Calculated properties

ScO₂ (scandium dioxide) in C2/m, No. 12 by HSE06 => ΔE_f -3.03 eV/atom
GaPt₃Sr₄ in Pmm2, No. 25, neutral strontium vacancy (next to 6 Pt), supercell of 32 atoms by r²SCAN+SOC => density of states within about 0.4 eV of the Fermi energy 0.443 states/eV per atom
CrRbCs₂F₆ in Fm3̄m, No. 225 by PBEsol => magnetization M 0.30 μB/atom
Al (aluminum), (0001) thin film, thickness of about 14 Å, with substitution of the outermost Al by In by r2SCAN => work function Φ 3.81 eV
MnNi2S6 in C2/m, sheet, 1 layer by PBEsol+DMFT => long-time d-shell moment in the paramagnet (maximum over sites) 3.106 Bohr magnetons, maximum short-time (τ = 0) d-shell moment 3.350 Bohr magnetons
In₂Ca₂SrGe in Cmcm, No. 63, neutral indium vacancy, 36-atom cell, chemical potentials of the pure elements by optB88-vdW (remark: doubtful: it includes the strain energy of another functional's geometry) => defect formation enthalpy ΔH_f 1.36 eV
Cs₂RuCl₆ (cesium hexachlororuthenate(IV)) in Fm3̄m, No. 225, rubidium substituting for cesium, substituted fraction x = 1/8 by r²SCAN+rVV10 (remark: doubtful: the cells may be in different spin or electronic states, so their differences needn't come from the stated change) => largest atomic spin magnetic moment 1.454 Bohr magnetons
Zr2Ge in P-62m, (10-10) surface, 19.2 Å film by LDA => calculated band gap 0.00 eV
Al₂ScSi₂ in P3̄m1, No. 164 by r2SCAN => density of states within about 0.4 eV of the Fermi energy 0.314 states/eV per atom
YSc2Al in P4mm, Sn substituting for Al, 1 in 8 by PBEsol => density of states within about 0.4 eV of the Fermi energy 1.174 states/eV per atom
AlCuIrTi(110) surface in F4̄3m, No. 216, 10.7 Å thin film by PBEsol => calculated band gap 0.00 eV
MgLa12In3 in P4/mmm, neutral La vacancy (site 1 of 5), 32-atom cell by r2SCAN => density of states within about 0.4 eV of the Fermi energy 1.157 states/eV per atom
PbTe₂(001) surface in Pnnm, No. 58, 11.8 Å thin film by PBEsol => surface formation energy 0.25 J/m^2
GaIrGe₂(110) surface in Cmcm, No. 63, 3.6 Å thin film by r²SCAN+SOC => work function Φ 4.49 eV
Ge₃As₂P in C2/m, No. 12, two-dimensional crystal, number of layers: 1 by HSE12s => calculated band gap 2.29 eV
YP₅ (yttrium pentaphosphide) in P2₁/m, No. 11, (001) face, 5.2 Å thin film by LDA (remark: doubtful: it includes the strain energy of another functional's geometry) => surface formation energy 1.11 J/m^2
double perovskite FeCa₂SbO₆, neutral interstitial helium, supercell of 40 atoms by DD-RSH-CAM (remark: not the ground state) => calculated widest DOS gap near the Fermi level E_F 5.528 eV, calculated electronic gap between occupied and empty levels 5.528 eV, total spin moment m_s of the cell 20 Bohr magnetons, largest atomic spin magnetic moment 4.396 Bohr magnetons
AuNi₃C in Pm3̄m, No. 221 by r²SCAN+rVV10 => density of states within about 0.4 eV of the Fermi energy 0.832 states/eV per atom, degree of spin polarisation around E_F -15.89 %, largest atomic spin magnetic moment 0.277 Bohr magnetons
SnCd₂GeP₄(100) surface in I4̄, No. 82, 14.5 Å thin film by PBEsol => ionization energy 4.97 eV
SnAg₃, (100) thin film, t_film ≈ 9 Å, surface ∥ parent {11-20}_hex, Au replacing the outermost Ag by HSE06 => work function Φ 4.56 eV
Cd₂SeTe in Cm, No. 8, neutral cadmium self-interstitial, 32-atom cell, chemical potentials of the pure elements by mBEEF (remark: doubtful: it includes the strain energy of another functional's geometry) => defect formation enthalpy ΔH_f 2.01 eV
Al₄N₂PAs in Cm, No. 8 by PBEsol => V/N 15.4 Å3/atom
ZrTiPt2Si2 in R3m, (11-20) surface, 8.4 Å film by r2SCAN => average nearest-neighbour interatomic distance 2.487 Å, vertical distance between the film's topmost and bottommost nuclei 6.629 Å, min. internuclear distance 2.390 Å
Ba4SSe3 in R-3m, (11-20) surface, 11.5 Å film by SOGGA (remark: doubtful: it includes the strain energy of another functional's geometry) => surface formation energy 0.68 J/m^2